Calculated properties

r2SCAN+SOC gives cubic Zr₃InB (Pm3̄m) a formation energy of -0.5 eV/atom.
r2SCAN+D3(BJ)-ATM gives monoclinic Au₂AsPO₈ (C2) a formation energy of -1.1 eV/atom.